Computed values

At the DFT (PBE) level, orthorhombic TaNbN$_{2}$ (space group Pmm2) (+2% (010) biaxial strain) shows an E$_{strain}$ of 18.91 meV atom⁻¹ and a mean in-plane stress σ$_{∥}$ (positive = tensile) of 13.80 GPa.